(0001) face of β-Si3N4 bearing 6.0 NH2 and 6.0 NH per 100 Å², reaction N-H* + GeF4 → N-GeF3* + HF (first ligand exchange), simulation box cross-sectional area: 1.50 nm2 by r2SCAN+rVV10 => new Ge-N bond length in the product 1.76 Å